DFT results

hybrid DFT (HSE06) gives Ba₂MgCdZn₂Se₆ [C2/m] ((010)-plane biaxial strain: +0.8%) a computed band gap of 2.85 eV.

DFT (LDA) predicts that ZnAlBO₄ [I4̄] ((001)-plane biaxial strain: +1.6%) has a computed band gap of 4.07 eV.

evGW0@PBEsol predicts that Sr₂TlIO₆ [R3] has a computed band gap of 4.56 eV.

HISS gives zinc-blende ZnS (-2% uniaxial deformation along [001]) a computed band gap of 3.88 eV. Measurements on unstrained ZnS (sphalerite, F-43m) find a band gap of 3.6 eV.